Calculated properties

Q: What does GFN1-xTB (tight binding) give for Mo2S3Se (P3m1, #156) (+3.6% uniaxial strain parallel to [11-20]) (remark: doubtful: it relaxed to a cell whose proportions differ from the given one's by over 8%)?
A: The V/N is 18.9 Å³/atom.

Task: estimate the DFT-LDA result for Sn2S3Se (Cm, #8) (at 1.5 gigapascals).
Answer: V/N 21.5 Å³/atom

Task: estimate the PET-OMat-S (machine-learned potential) result for intermetallic ThIrPb (P-62m, #189).
Answer: stiffness matrix element C44 58.20 GPa, ν (Hill average) 0.320, polycrystalline longitudinal sound velocity 3.590 km s⁻¹, transverse sound velocity vt of the polycrystalline aggregate 1.847 km s⁻¹ and Debye temperature (elastic) 213.7 K

Q: What does DFT (PBEsol) give for Rb2HgF4 (I4/mmm)?
A: The harmonic average of the effective mass of holes over crystal directions is 0.832 m_0.

Q: What does DFT (PBE) give for a two-dimensional structure of SnSSe?
A: The average in-plane Young's modulus of the sheet is 60.65 N/m.

Q: What does DFT (PBEsol) give for magnesium zinc oxide (MgZnO2) (P3m1, #156) (biaxially strained by +1.6% in the (0001) plane)?
A: The harmonic average of the effective mass of holes over crystal directions is 0.890 m_0.

Q: What does r2SCAN meta-GGA give for fcc Fe (Fm-3m)?
A: The average DOS within approximately ±0.2 eV of the Fermi level is 0.812 states/eV per atom, the ⟨vF⟩ is 4.362 10⁵ m/s, the spin polarization near the Fermi level is -68.29 % and the largest local magnetic moment (spin contribution) is 2.874 Bohr magnetons.
In the lab, it shows an ordered moment of 0.7 μB (γ, for Fe, neutron diffraction).

Task: estimate the PET-MAD-S 1.6+D3(BJ) (machine-learned potential) result for tin nitride (Sn3N4) (P31c, #159).
Answer: V/N 16.8 Å³/atom

Q: What does DFT (PBEsol) give for WTa3C2N2 (Cm, #8) (biaxially strained by +2.4% in the (100) plane)?
A: The average DOS within approximately ±0.2 eV of the Fermi level is 0.416 states/eV per atom, the strain energy per atom is 30.16 meV/atom and the average in-plane stress (tensile positive) is 17.91 GPa.

Q: What does GLLB-SC give for GeSiO4 (Cmmm, #65) ((100)-plane biaxial strain: +1%, cell clamped out of plane)?
A: The calculated Eg^dir is 4.562 eV.

Task: estimate the DFT (PBE) result for intermetallic TaZn2 (Fd-3m, #227).
Answer: V/N 14.9 Å³/atom

Q: What does DFT (PBEsol) give for Ge2N2O (Cmc21, #36) (at the lattice parameters of Ti2N2O)?
A: The mean NN distance is 1.847 Å and the ⟨d⟩ from the Ge site to its 4 NNs is 1.878 Å.

Q: What does r2SCAN meta-GGA give for cadmium sulfide (CdS) (R3m, #160)?
A: The calculated Eg^dir is 1.565 eV.
When CdS (P63mc) is measured, the band gap is 2.4 eV (bulk).

Q: What does DFT-LDA give for osmium nickel silicide (OsNi2Si) (Fm-3m, #225)?
A: The average DOS within approximately ±0.2 eV of the Fermi level is 1.058 states/eV per atom and the ⟨vF⟩ is 2.059 10⁵ m/s.

Q: What does DFT (PBEsol) give for TaLi2SbO6 (R3, #146)?
A: The calculated bandgap is 3.29 eV.

Q: What does DFT (PBE) give for gamma′-Ni4N (biaxially strained by -1% in the (110) plane)?
A: The net spin moment is 0.35 μB per atom.

Q: What does GW (G₀W₀@PBE) give for cubic TiSrO3 (Pm-3m, #221) (+1.5% uniaxial strain parallel to [111])?
A: The calculated Eg^dir is 3.472 eV.
Experimentally, unstrained TiSrO3 (cubic perovskite, Pm-3m) has a smallest direct gap of 3.75 eV.

Q: What does HSE06@PBE give for HfSi5Ge6 (C2, #5)?
A: The calculated bandgap is 0.92 eV.

Q: What does r2SCAN+rVV10 give for Cd5SnS5Se (P3m1) (at 0.5 GPa)?
A: The electron band mass is 0.26 m_0.

Q: What does DFT-LDA give for zinc blende CdTe (F-43m, #216) ([110]–[001] shear strain: +4.5%)?
A: The calculated Eg^dir is 0.559 eV.
Measurements on unstrained CdTe (F-43m) find a band gap of 1.45 eV (298 K).

Task: estimate the GFN1-xTB (tight binding) result for Ga4P3As (Cm, #8).
Answer: V/N 22.8 Å³/atom

Q: What does GFN1-xTB (tight binding) give for titanium sulfide (Ti5S8) (C2/m, #12) (biaxially strained by -1.2% in the (001) plane) (remark: doubtful: it relaxed to a cell whose proportions differ from the given one's by over 8%)?
A: The V/N is 17.4 Å³/atom.

Q: What does HSE06@PBE give for MgB2I8 (P-3m1, #164)?
A: The calculated bandgap is 1.66 eV.

Q: What does PBE+D2 give for trigonal Se (P3221) (at 1.5 GPa) (remark: doubtful: it includes the strain energy of another functional's geometry)?
A: The enthalpy with the P3121 phase taken as zero is -0.03 meV/atom.